First-principles data

Crystal	Symmetry	System	Method	Nearest-neighbor distance of S at the dislocation core [Å]	Löwdin Q(S), core site [e]	Distance from the dislocation core center to the most stable site [Å]	Percentage excess in Voronoi volume at its preferred site in the pristine core [%]
Rh (metallic rhodium)	Fm-3m	sulfur interstitial at an edge dislocation with Burgers vector b = 1/2⟨110⟩, Burgers vector b = 1/2⟨110⟩, ξ = ⟨112⟩, glide on (111), linear defect density of 1 per 9.3 Å	DFT (PBEsol)	2.16	0.31	4.6	5.7